compound  symmetry  case  theory  E_strain [meV/atom]  applied uniaxial stress (σ > 0 for tension) [GPa]
Si2SnGe  Cc  -2% uniaxial strain along [001]  SevenNet-0 (machine-learned potential)  2.213  -1.467